Calculated properties

1. V_O defect in the interface region of a-La2O3 on a-HfO2, at a depth of 4.9 Å in amorphous La2O3 from interface 1, 4-fold coordinated by La: r²SCAN (remark: one site in one model; shallow levels aren't counted; the defect moves or rebonds away from this site; a lower structure may be missing) stable charge with the Fermi level at the VBM of amorphous La2O3 2 e, stable charge with the Fermi level at the CBM of amorphous La2O3 -1 e